orthorhombic Ir6NbTi5 (Immm, No. 71), (0 1 0) face, thickness t = 10.5 Å by DFT (PBEsol) => computed band gap 0.00 eV
triclinic GaNbF6 (P-1, No. 2) by GW (G₀W₀@r²SCAN) => computed band gap 6.41 eV
VIr3 (Pm-3m), (311) surface, 3.4 Å film by DFT (LDA) => computed band gap 0.00 eV
monoclinic GaInTi4 (C2/m, No. 12), (1 1 0) face, thickness t = 11.4 Å by hybrid DFT (HSE06) => computed band gap 0.00 eV
orthorhombic InAl5P2As3Sb (Pmm2, No. 25) by CAM-B3LYP => computed band gap 4.13 eV
SrS, (001) film, about 15 Å thick, with Cd for the outermost Sr by LAK => computed band gap 1.13 eV
ScAuIn (P-6m2), (11-20) surface, 9.3 Å film by HISS => computed band gap 0.00 eV
trigonal MgI2 (P3m1, No. 156) by GAM => computed band gap 3.55 eV
rock-salt SnTe (Fm-3m), (11-20) surface, 4.4 Å film by DFT (r2SCAN) => computed band gap 0.80 eV [observed: bulk SnTe (NaCl type, Fm-3m): band gap 0.18 eV (300 K)]
Mg2Cd3Se3Te2 (R3m), (11-20) surface, 6.6 Å film by HISS => computed band gap 2.85 eV
cubic NiSbTe (P2_13, No. 198), (0 0 1) face, thickness t = 9.4 Å by MS-PBEl => computed band gap 0.00 eV
rhombohedral NbLiO2 (R3m, No. 160), (11-20) face, thickness t = 5.8 Å by DFT (PBEsol) (remark: doubtful: the gap is so narrow that the bands may be crossed or inverted) => computed band gap 0.09 eV
cubic AuSr2Sb (Fm-3m, No. 225), (1 1 0) face, thickness t = 13.7 Å by HISS+SOC => computed band gap 0.53 eV
triclinic NiCoFe10 (P-1, No. 2) by HISS => computed band gap 0.00 eV
AgInBi (F-43m), (110) surface, 9.6 Å film by hybrid DFT (HSE06) => computed band gap 0.00 eV
SrNiGe2 (Cmmm), (100) surface, 6.2 Å film by HSEsol => computed band gap 0.00 eV